Calculated properties

With r2SCAN+rVV10, we obtain for the band of the O-H stretch of hydrogen-bonded OH bonded to Si (the higher in wavenumber of 2 such; 2 modes per cell) at the reacting site before the step O-H* + (O)2Hf(C5H5)(NMe2)* → (O)3Hf(C5H5)* + HNMe2 (earlier: HfCp(NMe2)3 binds at O-H and loses NMe2 as HNMe2, then the grafted group loses NMe2 as HNMe2 to another O-H) on amorphous SiO2 surface model (OH coverage = 4.1 nm⁻²) (simulation cell of 1.5 nm²) (remark: such values missed their lab check in r2SCAN+rVV10; one small patch, and a learned potential made the glass; rough for a hydrogen-bonded group) an anharmonic frequency (Morse estimate) of 3393 1/cm.